Computed values

Experimentally, SrO (phase not stated) has a smallest direct gap of 5.79 eV (2 K, at X). GGA-PBEsol predicts that CsCl-type strontium oxide has a theoretical minimum direct band gap of 2.814 eV.
r²SCAN-L predicts that TiSnS2Se2 in Cm (remark: doubtful: it includes the strain energy of another functional's geometry) has a formation enthalpy of -0.84 eV/atom.
mBEEF gives tin manganese sulfide (SnMnS3) in P2_1/m, #11 (remark: doubtful: it includes the strain energy of another functional's geometry) a formation enthalpy of -0.44 eV/atom.
vdW-DF2 predicts that LiBa2CuO4 in P4/mmm has a formation enthalpy of -2.21 eV/atom.
HSE predicts that intermetallic RuAgCu2 in P2/m, #10 (under biaxial strain of +3.6% in the (001) plane) has a near-Fermi-level density of states (DOS, window half-width ≈ 0.2 eV) of 0.247 states/eV per atom and a mean carrier speed at the Fermi energy of 8.471 10⁵ m/s.
r²SCAN predicts that barium lead zirconium oxide (Ba2PbZr3O9) in C2, #5 (under biaxial strain of +1.2% in the (100) plane) (remark: doubtful) has a hole eff. mass (directional harmonic avg.) of 1.472 m₀.
GGA-PBEsol gives NpAs in Fm-3m (remark: without LO-TO splitting) a highest-frequency Γ mode without LO–TO splitting of 195 cm⁻¹.
evGW@r²SCAN gives Li2BaSiO4 in I-42m (+2% biaxial strain in the (100) plane, other dimensions held) a theoretical VBM–CBM gap of 7.63 eV.
r²SCAN predicts that ilmenite CdSnO3 in R-3 (-1.2% uniaxial strain along [1-100]) has a conduction-band effective mass of 0.21 m₀.
PET-OMat-S (machine-learned potential) gives intermetallic Ir3Rh2 in I4/mmm, #139 a formation enthalpy of -0.02 eV/atom.
HSE06+D3(BJ) gives Sn3S4Te2 in P3m1, #156 (remark: doubtful: it includes the strain energy of another functional's geometry) a formation enthalpy of -0.36 eV/atom.
GGA-PBEsol predicts that intermetallic MgPd5 in R32, #155 has a cell volume per atom of 14.8 A^3/atom.
GGA-PBEsol predicts that intermetallic TiCrAl6 in P4/mmm, #123 has a lattice parameter a of 3.787 angstrom, a lattice parameter c of 8.276 angstrom, a theoretical density of 3.662 g/cc and a mean NN distance of 2.678 angstrom.
GFN1-xTB (tight binding) predicts that HgPb3Se2Te2 in Cmmm, #65 has a cell volume per atom of 27.5 A^3/atom.
SCAN gives wolframite-type scandium tantalate ([010] axis strained uniaxially by -1.2%) (remark: doubtful) a conduction-band effective mass of 2.14 m₀.
SevenNet-l3i5 (machine-learned potential) gives barium nickel palladium phosphide (BaNiPdP4) in I-4m2, #119 ([100] axis strained uniaxially by -1%) a cell volume per atom of 18.7 A^3/atom.
r²SCAN gives indium aluminum oxide (InAlO3) in R3c, #161 (-1.5% equibiaxial strain in (0001), other strain components zero) a low-frequency dielectric constant of 12.0.
LAK gives LiLuNiPb in F-43m a conduction-band effective mass of 0.56 m₀.
rev-vdW-DF2+SOC predicts that L21 ZrCo2Ga has a near-Fermi-level density of states (DOS, window half-width ≈ 0.2 eV) of 0.505 states/eV per atom, a maximum atom-resolved spin moment of 0.547 μB and a maximum magnitude of the site-projected orbital moment of 0.017 μB.
GGA-PBEsol predicts that intermetallic Cr2Mn3Al in P4/mmm, #123 has a formation enthalpy of -0.16 eV/atom.
r²SCAN predicts that calcium cobalt carbide (CaCoC) in P4/nmm, #129 has a formation enthalpy of -0.13 eV/atom.
In the lab, unstrained V3Si (Pm-3n) shows a band gap of 0 eV (a metal, no gap). rSCAN gives A15 V3Si in Pm-3n (+1.5% shear strain between [110] and [001]) a theoretical VBM–CBM gap of 0.00 eV.
HISS predicts that Mg4LaIn3 in P4/mmm has a stiffness matrix element C33 of 79.01 GPa, a stiffness matrix element C44 of 30.10 GPa, a Poisson's ratio (Voigt–Reuss–Hill average) of 0.251, an isotropic aggregate V_P of 4.281 km s⁻¹, a polycrystalline transverse sound velocity of 2.469 km s⁻¹ and a θ_D^el of 274.1 K.
GGA-PBEsol gives barium hafnium titanium oxide (Ba3HfTi2O9) in Amm2, #38 (under biaxial strain of -1.5% in the (010) plane) a hole eff. mass (directional harmonic avg.) of 1.247 m₀, a strain energy per atom of 6.780 meV atom⁻¹ and a mean in-plane normal stress in the tension-positive convention of -5.289 GPa.